Computed values

Within GGA-PBEsol, ScAgTe2 (P-3m1) is found to have a formation energy of -0.78 eV atom⁻¹.
PdAu4Ag3 (I4/mmm) was studied in GGA-PBEsol, where its formation energy equals -0.08 eV atom⁻¹.
I6Mg2V (P-31m, trigonal) was studied in r2SCAN+D3(BJ), where its formation energy equals -1.34 eV atom⁻¹.
A two-dimensional crystal of CoTaTe2 (P21/c, monoclinic) (1 layer) was studied in HSE06+D3(BJ) (remark: doubtful: it includes the strain energy of another functional's geometry), where its formation energy equals -0.09 eV atom⁻¹.
ordered Sn0.75Ge0.25Te0.625Se0.375 (Immm, orthorhombic) was studied in optB88-vdW (remark: doubtful: it includes the strain energy of another functional's geometry), where its formation energy equals -0.30 eV atom⁻¹.
Within HSE, MgCu6Zn6 (P6/mmm) (remark: doubtful: it includes the strain energy of another functional's geometry) is found to have a formation energy of -0.08 eV atom⁻¹.
FePt2V (Pmmn, orthorhombic) was studied in GGA-PBEsol (remark: doubtful), where its formation energy equals -0.47 eV atom⁻¹.
Ta3Nb5 (P4/mmm) was studied in r²SCAN, where its formation energy equals 0.00 eV atom⁻¹.
CaCdO7V2 (C2, monoclinic) was studied in r2SCAN+D3(BJ), where its formation energy equals -2.59 eV atom⁻¹.
Within r²SCAN, Co12NiPd3 (P-6m2, hexagonal) (remark: doubtful: it includes the strain energy of another functional's geometry) is found to have a formation energy of 0.05 eV atom⁻¹.
Within vdW-DF-cx, BaF6Ti (R-3m, rhombohedral) (remark: doubtful: it includes the strain energy of another functional's geometry) is found to have a formation energy of -3.87 eV atom⁻¹.
Within SevenNet-0 (machine-learned potential), Sb4Ti (Cmmm, orthorhombic) is found to have a formation energy of -0.21 eV atom⁻¹.
IrPt8 (I4/mmm, tetragonal) was studied in OFR2 (remark: doubtful: it includes the strain energy of another functional's geometry), where its formation energy equals 0.04 eV atom⁻¹.
AgMgSr (P4/nmm, tetragonal) was studied in PET-OMat-S (machine-learned potential), where its formation energy equals -0.26 eV atom⁻¹.
AgCuPd3Sr (P63/mmc, hexagonal) was studied in BEEF-vdW, where its formation energy equals -0.36 eV atom⁻¹.
Ru3RhPt (P3m1) was studied in GGA-PBEsol, where its formation energy equals 0.02 eV atom⁻¹.
AlAs2In2N (I-4m2, tetragonal) was studied in optPBE-vdW (remark: doubtful: it includes the strain energy of another functional's geometry), where its formation energy equals -0.11 eV atom⁻¹.
Within r2SCAN+D3(BJ), a sheet of MoVS3Se (Cm) (1 layer) is found to have a formation energy of -0.88 eV atom⁻¹.
Bi2Ir (C2/m, monoclinic) was studied in MACE-MPA-0 (machine-learned potential), where its formation energy equals -0.02 eV atom⁻¹.
Within r²SCAN, a two-dimensional crystal of AsBiSe3 (R3m, rhombohedral) (1 layer) (remark: doubtful: it includes the strain energy of another functional's geometry) is found to have a formation energy of -0.20 eV atom⁻¹.
Within DFT-LDA, CSi4 (I41/amd, tetragonal) (remark: doubtful: it includes the strain energy of another functional's geometry) is found to have a formation energy of 0.25 eV atom⁻¹.
AuNiSn6 (R-3, rhombohedral) was studied in r2SCAN+rVV10, where its formation energy equals -0.01 eV atom⁻¹.
GaIn6Mg2 (Immm, orthorhombic) was studied in GGA-PBEsol, where its formation energy equals -0.04 eV atom⁻¹.
Ti3Mn5In (Imm2) was studied in GGA-PBEsol, where its formation energy equals -0.09 eV atom⁻¹.
A two-dimensional crystal of AgHS (Aem2, orthorhombic) (1 layer) was studied in rev-vdW-DF2 (remark: doubtful: it includes the strain energy of another functional's geometry), where its formation energy equals -0.07 eV atom⁻¹.
In4Ir6ScZr3 (Pm, monoclinic) was studied in r²SCAN, where its formation energy equals -0.73 eV atom⁻¹.
Within vdW-DF2, Na2LaYTe2S2 (P2/m) is found to have a formation energy of -1.71 eV atom⁻¹.
Within r²SCAN, Lu4Sc2SiZn5 (Cm, monoclinic) is found to have a formation energy of -0.44 eV atom⁻¹.
Within HSE, Al12CuNi (R-3, rhombohedral) (remark: doubtful: it includes the strain energy of another functional's geometry) is found to have a formation energy of -0.08 eV atom⁻¹.
Within DFT-LDA, AlS4SrV (P4/nbm, tetragonal) (remark: doubtful: it includes the strain energy of another functional's geometry) is found to have a formation energy of -1.30 eV atom⁻¹.
BaBF5 (Pmn21) was studied in GGA-PBEsol, where its formation energy equals -3.41 eV atom⁻¹.
Within PBEsol+D3(BJ), Al2AsCuSe2 (I-4m2, tetragonal) (remark: doubtful: it includes the strain energy of another functional's geometry) is found to have a formation energy of -0.43 eV atom⁻¹.